Calculated properties

Within PET-MAD-S 1.6 (machine-learned potential), F_C in HfWCN (P3m1) (1-in-9 replacement) is found to have a substitution energy E_sub of -0.1 eV. SnGe (P-3m1) was studied in GGA-PBE, where its electronic DOS in a window of about ±0.4 eV centered on the Fermi energy equals 0.197 states/eV per atom. Within GGA-PBE, Pb5Se4Te (C2/m) is found to have a calculated energy band gap of 0.4 eV. Bi substituting for Te (3-fold site) in rhombohedral Sb2Te3 (R-3m) (under +3% of biaxial strain in the (0001) plane, 16.7% Bi) was studied in LDA (VWN), where its calculated E_LUMO − E_HOMO equals 0.000 eV. Within LDA, the (110) surface of LiAlH4 (P-43m) (5.7 Å film) is found to have an electron affinity of 2.8 eV. The (110) surface of rock-salt HfN (Fm-3m) (4.8 Å film) was studied in GGA-PBE, where its vacuum work function equals 3.8 eV. When HfN (Fm-3m) is measured, the work function is 3.7 eV. Within PBEsol+D3(BJ), the (11-20) face of ZnSiN2 (P3m1) (4.6 Å slab) is found to have a calculated E_g (direct) of 1.163 eV. Within WC, Bi_Ti (site 1 of 2) in HfTi2NbN4 (P3m1) (1-in-8 replacement) (remark: doubtful: it includes the strain energy of another functional's geometry) is found to have a substitution energy E_sub of 8.5 eV. ScInGa2O6 (P-3m1) was studied in GGA-PBE (remark: doubtful: it includes the strain energy of another functional's geometry), where its formation energy equals -2.2 eV per atom. The (100) face of CsRbO2 (Imm2) (8.4 Å slab) was studied in GGA-PBEsol, where its electron affinity equals 0.9 eV. Cl_S in HfSnSSe3 (P3m1) (1-in-4 replacement) was studied in PET-OMat-S+D3(BJ) (machine-learned potential), where its substitution energy E_sub equals -0.6 eV. Within GGA-PBE, V_Sn⁰ in SnCSi6 (R3m) (supercell size: 32 atoms, reference: pure elements) is found to have a formation energy of 1.4 eV. Within optB88-vdW, a neutral Zn vacancy in ZnAl2S4 (Fd-3m) (28-atom cell, from the pure elements) (remark: doubtful: it includes the strain energy of another functional's geometry) is found to have a formation energy of 3.5 eV. V2CP MAX phase was studied in LDA, where its electronic DOS in a window of about ±0.4 eV centered on the Fermi energy equals 0.458 states/eV per atom. YHf (C2/m) was studied in GGA-PBE, where its electronic DOS in a window of about ±0.4 eV centered on the Fermi energy equals 1.182 states/eV per atom. Te_Sb in cubic antiperovskite Ca3NSb (1-in-7 replacement) was studied in GGA-PBE, where its calculated largest energy gap near the Fermi level equals 0.484 eV and its calculated E_LUMO − E_HOMO equals 0.000 eV. Within GGA-PBEsol, spinel ZnFe2O4 (Fd-3m) (remark: not the ground state) is found to have a calculated energy band gap of 0.0 eV. As measured, it has a band gap of 1.9 eV (approximate value). The (10-10) surface of CrF3 (R-3c) (7.1 Å film) was studied in r²SCAN, where its electron affinity equals 5.7 eV. Within PBE+D3(BJ), Br substituting for S (site 2 of 4) in Al2SeS (P3m1) (1 in 12) (remark: doubtful) is found to have a net μ_spin per cell of 0.381 μB and a largest single-site spin moment (m_max) of 0.014 μB. Within RPBE, CdHgSeTe (R3m) is found to have a calculated energy band gap of 0.0 eV. Cl substituting for S in pyrite-type CdS2 (Pa-3) (6.25% Cl) was studied in GGA-PBEsol, where its lattice parameter along the a axis equals 6.304 Å, its average distance from the dopant atom to the nearest neighboring atom equals 2.638 Å and its relative change in volume per atom equals 0.845 %. Within PET-OMat-S (machine-learned potential), the (001) surface of CeSi (Pnma) (5.9 Å film) is found to have a specific surface energy of 1.0 J m-2. The (10-10) face of PtTe (P63/mmc) (11.0 Å slab) was studied in GGA-PBE, where its vacuum work function equals 4.5 eV. Within GGA-PBE, the (0001) face of Li2MgPb (P63/mmc) (13.0 Å slab) (remark: doubtful: the k-mesh, or the interpolation on it, may be too coarse) is found to have a vacuum work function of 2.7 eV.